* zinc-blende gallium nitride, temperature: 400: Boltzmann equation in r2SCAN r2SCAN BTE lattice thermal conductivity at 400 K, averaged over x, y and z 162.37 W m⁻¹ K⁻¹, lattice thermal conductivity along the least conductive direction at 400 K (BTE, r2SCAN) 162.37 W m⁻¹ K⁻¹, max-to-min anisotropy ratio of the phonon thermal conductivity at 400 K from r²SCAN BTE calculations 1.00, average phonon broadening relative to mode frequency at 400 K from the BTE with the r2SCAN functional 0.20 %, off-diagonal fraction κOD/κL at 400 K (BTE, r2SCAN) 1.00 %